When tetragonal ordered In0.5Al0.5Cl2 (space group I4_1/a) is calculated with derived from HSE06, and from the study of self-trapping (r²SCAN, with the carrier's self-interaction removed), with any spin-orbit correction, the calculated E_g (incl. any SOC shift) − STH level depth is 2.42 eV. We ran derived from HSE06, and from the study of self-trapping (r²SCAN+rVV10, with the carrier's self-interaction removed), with any spin-orbit correction on monoclinic Hg2Br3F (space group C2/m) and found that its calculated E_g (incl. any SOC shift) − STH level depth is 1.35 eV.